{"formula": "CuS2", "sg": "Pnnm", "case": "(011) top surface, current along [100], single crystal with fully diffuse surfaces", "xc": "r2SCAN + a Boltzmann size-effect model", "remark": "not checked against measurements; its bulk resistivity comes from a calculation that missed its lab check", "film resistivity ρ at t = 5 nm, T = 295 K [μΩ cm]": 26.2, "film resistivity ρ at t = 10 nm, T = 295 K [μΩ cm]": 21.5, "film resistivity ρ at t = 20 nm, T = 295 K [μΩ cm]": 19.1}
{"formula": "delta-dinickel silicide", "case": "monocrystalline with (110) top facet, current flow along [1-10], zero surface specularity", "xc": "r2SCAN + a Boltzmann size-effect model", "remark": "not checked against measurements; its bulk resistivity comes from a calculation that missed its lab check", "film resistivity ρ at t = 5 nm, T = 295 K [μΩ cm]": 30.3, "film resistivity ρ at t = 10 nm, T = 295 K [μΩ cm]": 23.5, "film resistivity ρ at t = 20 nm, T = 295 K [μΩ cm]": 20.1}
{"formula": "CuAu I", "case": "monocrystalline with (111) top facet, current flow along [1-10], zero surface specularity", "xc": "RPBE + a Boltzmann size-effect model", "remark": "not checked against measurements; its bulk resistivity comes from a calculation that missed its lab check; the lattice has imaginary phonons at 295 K in one or more functionals", "film resistivity ρ at t = 5 nm, T = 295 K [μΩ cm]": 10.8, "film resistivity ρ at t = 10 nm, T = 295 K [μΩ cm]": 7.17, "film resistivity ρ at t = 20 nm, T = 295 K [μΩ cm]": 5.21}
{"formula": "CrB-type ZrAl", "sg": "Cmcm", "case": "(001) top surface, current in that plane and perpendicular to [100], single crystal with fully diffuse surfaces", "xc": "r2SCAN + a Boltzmann size-effect model", "remark": "not checked against measurements; its bulk resistivity comes from a calculation that missed its lab check", "film resistivity ρ at t = 5 nm, T = 295 K [μΩ cm]": 68.6, "film resistivity ρ at t = 10 nm, T = 295 K [μΩ cm]": 59.0, "film resistivity ρ at t = 20 nm, T = 295 K [μΩ cm]": 54.2}
{"formula": "In1 Pd3", "sg": "No. 221", "case": "grain-boundary-free, perfectly rough surfaces (p = 0), orientationally averaged", "xc": "RPBE + a Boltzmann size-effect model", "remark": "not checked against measurements; its bulk resistivity comes from a calculation that missed its lab check", "film resistivity ρ at t = 5 nm, T = 295 K [μΩ cm]": 23.3, "film resistivity ρ at t = 10 nm, T = 295 K [μΩ cm]": 18.0, "film resistivity ρ at t = 20 nm, T = 295 K [μΩ cm]": 15.0, "film resistivity ρ at t = 50 nm, T = 295 K [μΩ cm]": 13.2}
{"formula": "CaCu5-type LaCu5", "sg": "No. 191", "case": "grain-boundary-free, perfectly rough surfaces (p = 0), orientationally averaged", "xc": "RPBE + a Boltzmann size-effect model", "remark": "not checked against measurements; its bulk resistivity comes from a calculation that missed its lab check", "film resistivity ρ at t = 5 nm, T = 295 K [μΩ cm]": 41.1, "film resistivity ρ at t = 10 nm, T = 295 K [μΩ cm]": 34.4, "film resistivity ρ at t = 20 nm, T = 295 K [μΩ cm]": 31.1, "film resistivity ρ at t = 50 nm, T = 295 K [μΩ cm]": 29.2}
{"formula": "C49 hafnium disilicide", "case": "grain-boundary-free, perfectly rough surfaces (p = 0), orientationally averaged", "xc": "r2SCAN + a Boltzmann size-effect model", "remark": "not checked against measurements; its bulk resistivity comes from a calculation that missed its lab check", "film resistivity ρ at t = 5 nm, T = 295 K [μΩ cm]": 46.3, "film resistivity ρ at t = 10 nm, T = 295 K [μΩ cm]": 34.0, "film resistivity ρ at t = 20 nm, T = 295 K [μΩ cm]": 27.3, "film resistivity ρ at t = 50 nm, T = 295 K [μΩ cm]": 23.1}
{"formula": "niobium monosulfide", "sg": "No. 187", "case": "(10-10)-oriented single crystal, current in the (10-10) plane at 90° to [-12-10], completely diffuse boundary scattering at the surfaces", "xc": "r2SCAN + a Boltzmann size-effect model", "remark": "not checked against measurements; its bulk resistivity comes from a calculation that missed its lab check", "film resistivity ρ at t = 5 nm, T = 295 K [μΩ cm]": 17.6, "film resistivity ρ at t = 10 nm, T = 295 K [μΩ cm]": 15.2, "film resistivity ρ at t = 20 nm, T = 295 K [μΩ cm]": 14.0}
{"formula": "Li1 Pt7", "sg": "No. 225", "case": "monocrystalline with (001) top facet, current flow along [110], zero surface specularity", "xc": "r2SCAN + a Boltzmann size-effect model", "remark": "not checked against measurements; its bulk resistivity comes from a calculation that missed its lab check", "film resistivity ρ at t = 5 nm, T = 295 K [μΩ cm]": 16.6, "film resistivity ρ at t = 10 nm, T = 295 K [μΩ cm]": 14.0, "film resistivity ρ at t = 20 nm, T = 295 K [μΩ cm]": 12.5}
{"formula": "LiRuIn2", "sg": "Fm-3m", "case": "averaged over orientations, single crystal with fully diffuse surfaces", "xc": "RPBE + a Boltzmann size-effect model", "remark": "not checked against measurements; its bulk resistivity comes from a calculation that missed its lab check", "film resistivity ρ at t = 5 nm, T = 295 K [μΩ cm]": 21.8, "film resistivity ρ at t = 10 nm, T = 295 K [μΩ cm]": 16.9, "film resistivity ρ at t = 20 nm, T = 295 K [μΩ cm]": 14.3, "film resistivity ρ at t = 50 nm, T = 295 K [μΩ cm]": 12.8}
{"formula": "rock-salt HfN", "sg": "Fm-3m", "case": "averaged over orientations, single crystal with fully diffuse surfaces", "xc": "r2SCAN + spin-orbit coupling + a Boltzmann size-effect model", "remark": "not checked against measurements; its bulk resistivity comes from a calculation that missed its lab check", "film resistivity ρ at t = 5 nm, T = 295 K [μΩ cm]": 22.6, "film resistivity ρ at t = 10 nm, T = 295 K [μΩ cm]": 19.2, "film resistivity ρ at t = 20 nm, T = 295 K [μΩ cm]": 17.6, "film resistivity ρ at t = 50 nm, T = 295 K [μΩ cm]": 16.7}
{"formula": "B19 AuCd", "case": "monocrystalline with (110) top facet, current flow along [001], zero surface specularity", "xc": "r2SCAN + a Boltzmann size-effect model", "remark": "not checked against measurements; its bulk resistivity comes from a calculation that missed its lab check", "film resistivity ρ at t = 5 nm, T = 295 K [μΩ cm]": 18.1, "film resistivity ρ at t = 10 nm, T = 295 K [μΩ cm]": 13.3, "film resistivity ρ at t = 20 nm, T = 295 K [μΩ cm]": 10.7}
{"formula": "CsCl-type LiAg", "sg": "Pm-3m", "case": "(110) top surface, current in that plane and perpendicular to [001], single crystal with fully diffuse surfaces", "xc": "r2SCAN + a Boltzmann size-effect model", "remark": "not checked against measurements; its bulk resistivity comes from a calculation that missed its lab check", "film resistivity ρ at t = 5 nm, T = 295 K [μΩ cm]": 16.9, "film resistivity ρ at t = 10 nm, T = 295 K [μΩ cm]": 13.1, "film resistivity ρ at t = 20 nm, T = 295 K [μΩ cm]": 10.6}
{"formula": "Heusler LiAg2In", "case": "monocrystalline with (110) top facet, current flow along [1-10], zero surface specularity", "xc": "r2SCAN + a Boltzmann size-effect model", "remark": "not checked against measurements; its bulk resistivity comes from a calculation that missed its lab check", "film resistivity ρ at t = 5 nm, T = 295 K [μΩ cm]": 13.7, "film resistivity ρ at t = 10 nm, T = 295 K [μΩ cm]": 10.7, "film resistivity ρ at t = 20 nm, T = 295 K [μΩ cm]": 9.00}
{"formula": "Hf1 Ni2 Si2", "sg": "No. 139", "case": "monocrystalline with (101) top facet, current flow along [010], zero surface specularity", "xc": "r2SCAN + a Boltzmann size-effect model", "remark": "not checked against measurements; its bulk resistivity comes from a calculation that missed its lab check", "film resistivity ρ at t = 5 nm, T = 295 K [μΩ cm]": 30.2, "film resistivity ρ at t = 10 nm, T = 295 K [μΩ cm]": 22.5, "film resistivity ρ at t = 20 nm, T = 295 K [μΩ cm]": 18.6}
{"formula": "Pd5 Sr1", "sg": "No. 191", "case": "grain-boundary-free, perfectly rough surfaces (p = 0), orientationally averaged", "xc": "PBEsol + a Boltzmann size-effect model", "remark": "not checked against measurements; its bulk resistivity comes from a calculation that missed its lab check", "film resistivity ρ at t = 5 nm, T = 295 K [μΩ cm]": 29.3, "film resistivity ρ at t = 10 nm, T = 295 K [μΩ cm]": 23.7, "film resistivity ρ at t = 20 nm, T = 295 K [μΩ cm]": 20.9, "film resistivity ρ at t = 50 nm, T = 295 K [μΩ cm]": 19.2}